Computed values

compound  symmetry  system  method  remark  result
wurtzite gallium nitride  P6₃mc, No. 186  Re_Ga defect, charge +2, spin 1, about C3v symmetry, nucleus: N with 1 Re at 1.94 Å and 3 Ga at 2.03 Å, 1.94 Å from the atom with the most spin  DD-PBE0 on HSE06 geometries  -  isotropic ¹⁴N hyperfine coupling a -1.19 MHz; axial ¹⁴N hyperfine coupling b (A∥ = a + 2b) -1.68 MHz; quadrupole coupling eQVzz/h of ¹⁴N 0.57 MHz; net spin on the atom (in its Voronoi cell) 0.112 electrons
w-aluminum nitride  -  (S_N–V_Al) defect complex, charge 0, spin 1, about Cs symmetry, nucleus: N with 4 Al at 1.89 to 1.90 Å, 2.9 Å from the atom with the most spin, mean of 2 alike, the lower in isotropic coupling's size of 2 such  r²SCAN on HSE06 geometries  in a test radical the isotropic part was over 25% off the all-electron value  isotropic ¹⁴N hyperfine coupling a 2.07 MHz; axial ¹⁴N hyperfine coupling b (A∥ = a + 2b) 1.01 MHz